Computed values

Calculations on ordered Sc$_{2}$Se$_{0.5}$Te$_{2.5}$ in C2/m, #12 with r²SCAN yield a lattice parameter a of 17.78 Å, a lattice parameter b of 4.059 Å and a lattice constant c of 8.279 Å.
Calculations on Sc$_{5}$NO$_{5}$(100) in C2/m, #12 (14.0 Å film) with DFT-LDA yield a density of states N(E) averaged over approximately E$_{F}$ ± 0.2 eV of 0.424 states/eV per atom.
With r²SCAN, we obtain for an Ag-on-Cu substitution (Ag$_\text{Cu}$) in CuHfP$_{2}$ in P4/nmm, #129 (1 in 8) a substitution energy of 1.03 eV.
With HSE, we obtain for ZrNbRuC in P-6m2, #187 a density of states N(E) averaged over approximately E$_{F}$ ± 0.2 eV of 0.494 states/eV per atom.
With TM, we obtain for a Sn-on-P substitution (Sn$_\text{P}$) in BaAuP in P6$_{3}$/mmc, #194 (5.56% Sn) a density of states N(E) averaged over approximately E$_{F}$ ± 0.4 eV of 0.189 states/eV per atom.
Calculations on PtCu6Zn in P-6m2 with r2SCAN+SOC yield a density of states N(E) averaged over approximately E$_{F}$ ± 0.4 eV of 0.336 states/eV per atom.
Calculations on an Al-on-W substitution (Al$_\text{W}$) in tungsten diphosphide in C2/m, #12 (1 in 12) with r²SCAN yield a substitution energy of 1.53 eV.
Calculations on neutral antisite Pt on the Ge sublattice (Pt$_\text{Ge}$) in YPt$_{2}$Ge in P6$_{3}$/mmc, #194 (32-atom cell, from the pure elements) with HSE (remark: doubtful: it includes the strain energy of another functional's geometry) yield a formation enthalpy of 1.00 eV.